Computed values

| Formula | Symmetry | Case | Theory | Result |
|---|---|---|---|---|
| CoNi2Si6 | Immm | -1.6% biaxial strain in the (001) plane | DFT (LDA) | first-shell Ni bond distance (max.) 2.313 Å; strain along the (001) plane normal 1.264 % |
| Fe3Co2Ni | Cmmm | +3% (001) biaxial strain | DFT-PBE | first-shell Ni bond distance (max.) 2.865 Å; strain along the (001) plane normal -5.197 % |
| Ni3AgAl4 | Cmmm | -0.75% (001) biaxial strain | DFT-PBEsol | first-shell Ni bond distance (max.) 3.073 Å; strain along the (001) plane normal 0.936 % |
| orthorhombic dinickel germanide | - | - | DFT-PBE | first-shell Ni bond distance (max.) 2.806 Å |
| RuNiAl2 | Cmmm | +3% axial strain in the [100] direction | DFT-PBEsol | first-shell Ni bond distance (max.) 2.995 Å; avg. transverse strain ε_T -0.807 % |
| PdNiGeSi | Pmc2_1 | - | DFT-PBE | first-shell Ni bond distance (max.) 2.469 Å |
| CoNi4Si10 | C2/m | -0.5% (001) biaxial strain | DFT-PBEsol | first-shell Ni bond distance (max.) 2.351 Å; strain along the (001) plane normal 0.568 % |
| TiNiAl | Amm2 | - | DFT (LDA) | first-shell Ni bond distance (max.) 2.807 Å |